{"compound": "9R-BaRuO3", "space_group": "R-3m", "system": "substitutional Sr impurity at the Ba site (site 2 of 2), 1 in 6", "method": "DFT (r2SCAN)", "N(E) within ~0.4 eV of EF [states/eV per atom]": 0.588}